Within DFT (r2SCAN), TiFeRuSi (F-43m) (remark: signs depend on the cell's orientation) is found to have an electrons' part of the Pockels coefficient (r41) of -0.34 pm/V.
Within DFT (r2SCAN), MgGa2O4 (magnesium gallate) (P4122) (remark: signs depend on the cell's orientation) is found to have an electrons' part of the Pockels coefficient (r41) of 0.00 pm/V.
Within DFT (r2SCAN), GaAsO4 (gallium arsenate) (C2221) (remark: signs depend on the cell's orientation) is found to have an electrons' part of the Pockels coefficient (r63) of 0.16 pm/V, an electrons' part of the Pockels coefficient (r52) of 0.16 pm/V and an electrons' part of the Pockels coefficient (r41) of 0.16 pm/V.
Within r2SCAN and r2SCAN+rVV10, Sr2CaP4 (Fdd2) (remark: signs depend on the cell's orientation) is found to have an electrons' part of the Pockels coefficient (r51) of 1.06 pm/V, an electrons' part of the Pockels coefficient (r13) of 0.87 pm/V, an electrons' part of the Pockels coefficient (r23) of -0.79 pm/V, an electrons' part of the Pockels coefficient (r42) of -0.83 pm/V and an electrons' part of the Pockels coefficient (r33) of -0.21 pm/V.
Within DFT (r2SCAN), RhSbTe (P213) (remark: signs depend on the cell's orientation) is found to have an electrons' part of the Pockels coefficient (r41) of 0.46 pm/V.
Within DFT (r2SCAN), sphalerite (zinc sulfide) (remark: signs depend on the cell's orientation) is found to have an electrons' part of the Pockels coefficient (r41) of -1.35 pm/V.
MgIn2HfO6 (R3) was studied in DFT (r2SCAN) (remark: signs depend on the cell's orientation), where its electrons' part of the Pockels coefficient (r33) equals 0.37 pm/V, its electrons' part of the Pockels coefficient (r13) equals -0.05 pm/V, its electrons' part of the Pockels coefficient (r11) equals -0.43 pm/V, its electrons' part of the Pockels coefficient (r51) equals -0.05 pm/V, its electrons' part of the Pockels coefficient (r41) equals 0.00 pm/V and its electrons' part of the Pockels coefficient (r22) equals -0.39 pm/V.
Within DFT (r2SCAN), Mg2HgZnS4 (I-42m) (remark: signs depend on the cell's orientation) is found to have an electrons' part of the Pockels coefficient (r63) of 1.61 pm/V and an electrons' part of the Pockels coefficient (r41) of 1.72 pm/V.